DFT results

Within PBEsol ΔSCF on HSE06 geometries, an As atom (bonded to 1 Si at 2.42 Å, 1 Ga at 2.48 Å and 1 In at 2.67 Å; bonded to the added Si; 0.5 Å into the In0.5Ga0.5As from the interface) at a Ga dangling bond (backed by three As) with Si in place of the Ga (charge +1; spin moment 1 μB; 1.0 Å into the In0.5Ga0.5As from the interface) in a stack of Al2O3 on In0.5Ga0.5As(110) (remark: atoms' shifts narrowly missed their lab check; one small model of the interface; the alloy is an ordered stand-in) is found to have an initial-state As 3d CLS vs. the mean line of the defect-free In0.5Ga0.5As interior of 0.27 eV and an As 3d core-level shift due to final-state screening, measured from the interior average of the In0.5Ga0.5As with the defect absent of -0.01 eV.